According to r2SCAN meta-GGA, the (001) facet of Ga-Al compound GaAl2 (No. 71) (13.0 Å film) has an electronic DOS in a window of about ±0.2 eV centered on the Fermi energy of 0.424 states/eV per atom.
At the DFT (PBE) level, Mn substituting for Zr in B2 ZrRu (Pm-3m) (1 in 16) shows a ΔE_sub of 1.42 eV.